Simulation summary

fluorinated m-HfO2(-111) slab with 18.3 F atoms per nm² of surface, F atom (in F3S, which has no bond to the surface; bonded to S; one of 3 alike) of reacted SF4 (split into F3S (with no bond to the surface) and F (on Hf)), surface concentration Γ = 0.76 nm⁻²
functional: r²SCAN on r²SCAN+rVV10 geometries
remark: the surface is metastable, as it has a lower form; other products may be lower
Bader charge of F (ground state): -0.65 e
Bader charge of F (with the core hole, counting its charge): 0.05 e
adsorbate's gain of Bader electrons with the core hole (which overstates the charge transfer): 0.20
range of the initial-state F 1s shifts over the like atoms (highest less lowest): 0.39 eV

the aqueous oxidation of the Si-H bond of Si(SiH3)(OH)2-H (a cluster model of silicon) by peracetic acid with HF, 3 further explicit waters, etchant at 1 mol/L, its parts already together, multistep oxidation
functional: LC-ωPBE-D3(BJ)/SMD//B3LYP-D4
remark: this method missed its lab check; the change with temperature is unreliable
log10 of the Eyring rate per bond in s⁻¹ (80 °C, 1 mol/L of preassociated etchant): -6.0